DFT results

h-BN-like AlN with 33.3% In substitution on the cation sublattice, layers constrained to be planar, clamped to the wurtzite phase's (0001) plane at -1% biaxial strain, one quasi-random Al32In16N48 cell / HSE06 on r2SCAN+rVV10 geometries (remark: not checked against measurements) / energy relative to the wurtzite film: 582.6 meV per formula unit
h-BN-like AlN with 4.17% B substitution on the cation sublattice, layers constrained to be planar, clamped to the wurtzite phase's (0001) plane at -1% biaxial strain, one quasi-random Al46B2N48 cell / DFT (LDA) (remark: not checked against measurements) / energy relative to the wurtzite film: 479.1 meV per formula unit